## Sr₂AlBiO₆ (100) (I4/m, #87), 8.3 Å thin film
DFT (r2SCAN) results
IP: 5.84 eV

## Pb₃Hf₂SnO₉ (P3m1, #156), S_O (site 2 of 3), substituted fraction x = 1/18
DD-r²SCANH results
calculated max. energy gap near EF: 3.228 eV
calculated occupied-unoccupied gap: 3.228 eV